Calculated properties

DD-r²SCAN run on m-HfO2, Sr atom occupying a Hf lattice site next to a C atom occupying an O lattice site, in its lowest form at each charge (remark: not checked against measurements) finished: relaxation volume (charge -1, Fermi level at the valence band top) = 17.8 Å³, relaxation volume (charge -1, Fermi level at the conduction band bottom) = 16.5 Å³
optB88-vdW//rev-vdW-DF2 run on the reaction Co(CH2CHCH2)(CO)3* → Co(CO)3* + CH2CHCH2* on Si-terminated CoSi2(111) precovered with 6.1 Co per nm², 1.49 nm² cell (remark: the same calculation in rev-vdW-DF2 missed its lab check on clean surfaces' barriers; a bond is so stretched that an adsorbate may be little more than its pieces; the barrier may be far too high, as the path may not begin at the reactant's lowest pose; a lower path, on which other bonds change too, may exist; only an estimate, as no saddle converged) finished: activation barrier from the adsorbed reactant = 1.06 eV
HISS run on α-Al2O3 (space group R-3c), missing O atom next to a N atom occupying an O lattice site, net spin 1 μB at charge 0 and 0 μB at charge -1 (remark: such values missed their lab check) finished: relaxation energy (charge 0, from the geometry of charge -1) = 1.77 eV, Huang Rhys factor (charge 0, from the geometry of charge -1) = 29, effective phonon energy (charge 0, along the 0/-1 configuration coordinate) = 54 meV, relaxation energy (charge -1, from the geometry of charge 0) = 1.68 eV, Huang Rhys factor (charge -1, from the geometry of charge 0) = 29, effective phonon energy (charge -1, along the 0/-1 configuration coordinate) = 51 meV
r²SCAN with half a core hole run on amorphous Ga-Zn oxide (Ga:Zn = 5:1), O atom (neighbours Ga at 1.81 Å (which has 4 O), Ga at 1.93 Å (5 O), Ga at 1.95 Å (5 O)), defect-free, quenched sample 2, 1 eV broadening, energy scale calibrated to ZnO's measured peak (remark: such values missed their lab check; a learned potential made the glass) finished: onset of the O K-edge absorption (where the cross-section reaches 0.25 Mb) = 533.01 eV, centroid of the O K-edge absorption (over 528 to 548 eV) = 539.46 eV, peak energy of the O K-edge absorption (1st of 4 peaks) = 535.5 eV, peak energy of the O K-edge absorption (2nd of 4 peaks) = 537.9 eV, peak energy of the O K-edge absorption (3rd of 4 peaks) = 540.6 eV, peak energy of the O K-edge absorption (4th of 4 peaks) = 546.5 eV
r²SCAN on r²SCAN+rVV10 geometries run on isolated slab with 6 metal-atom layers built from bulk P21/c ZrO2 in the (-111) orientation, with 2 H2O taken up on each face, doped with 1 Al for Zr and 1 interstitial H per 44 Å² cell, dopants in the middle layers (remark: not checked against measurements; sensitive to the arrangement of H) finished: magnitude of the change on doping in the vacuum-level step = 0.25 eV
r²SCAN+rVV10 run on single Re atom adsorbed on Al(111) (remark: the adatom is metastable, as it's lower once it enters or rearranges the surface; functionals disagree on its spin) finished: energy change on exchange with a surface atom = -3.245 eV
hybrid DFT (HSE06) run on InGaZnO4 (space group P2/m), Li on Zn's site next to Mg on Zn's site, Ga and Zn ordered in rows, charge +1, spin 1, about Cs symmetry, nucleus: Zn with 4 O at 1.96 to 2.04 Å, 2.04 Å from the atom with the most spin, mean of 2 alike (remark: the isotropic part lacks core polarization) finished: isotropic ⁶⁷Zn hyperfine coupling a = -6.63 MHz, axial ⁶⁷Zn hyperfine coupling b (A∥ = a + 2b) = -0.35 MHz
a mean-field microkinetic model on rev-vdW-DF2 (worse than guessing on published processes) run on Ni thermal ALD on the Ni(111) surface with sequential Ni(dmap)2, O2 and NH3 pulses, doses: 10 Pa for 2 s then 100 Pa for 10 s then 100 Pa for 10 s, with 5 s purges, dmap: 1-dimethylamino-2-propoxide (remark: this model missed its lab check; may miss an oxide, with no Hubbard U; the model has no sink for the precursor's carbon, so any that stays limits growth; saturation is unsure, as dense layers rebuild the surface; no growth of Ni, with solid NiO favoured; that may be false, as this functional puts deposition too far uphill) finished: net Ni growth per cycle (100 °C) = 0.00 atoms/nm²
LAK on r²SCAN geometries run on amorphous In-Ga-Zn-O (In:Ga:Zn = 3:2:1), O atom (bonded to 2 In, 1 Ga and 1 Zn; 3.88 Å from the defect) at an O vacancy holding two H (charge +2; as one H on metal and a hydroxyl; the missing O was bonded to 2 In, 1 Ga and 1 Zn; nearest metals Zn at 1.8 Å, Ga at 1.9 Å, In at 2.8 Å, In at 2.8 Å and In at 3.2 Å) (remark: such values missed their lab check; a learned potential made the glass) finished: quadrupole coupling C_Q of ¹⁷O = 2.42 MHz
r²SCAN on r²SCAN+rVV10 geometries run on isolated slab with 6 metal-atom layers built from bulk P21/c ZrO2 in the (-111) orientation, with 2 H2O taken up on each face, doped with 2 Gd for Zr and 1 O vacancy per 44 Å² cell, dopants in the second cation layer (remark: not checked against measurements) finished: solution energy (taking up bixbyite Gd2O3 and giving off monoclinic ZrO2) = 0.447 eV per Gd
rev-vdW-DF2 run on α-cristobalite SiO2(101) with a single-silanol density of 4.9 nm⁻², band of the O-H stretch of OH bonded to Zn (one mode per cell) at the reacting site before the step Zn-O-H* + Hf(NMe2)4 → Zn-O-Hf(NMe2)3* + HNMe2 (earlier: ZnMe2 binds at O-H and loses Me as CH4, then H2O replaces the grafted group's Me with OH, releasing CH4), 1.6 nm² cell finished: mean length of the stretching bonds = 0.971 Å
DFT (r2SCAN) run on RhSi (space group Pnma), W on Si's site, rich limits set by the pure elements or spontaneous vacancies, ignoring other compounds (remark: not checked against measurements) finished: solution energy (Rh-rich, W from bulk W) = 1.97 eV, solution energy (Si-rich, W from bulk W) = 3.66 eV